Computed values

CsAsOF4 (space group P21/c); DFT-r2SCAN; minimum arsenic–fluorine bond distance d$_{min}$ 1.76 angstrom; minimum arsenic–oxygen bond distance d$_{min}$ 1.80 angstrom; minimum cesium–fluorine bond distance d$_{min}$ 3.04 angstrom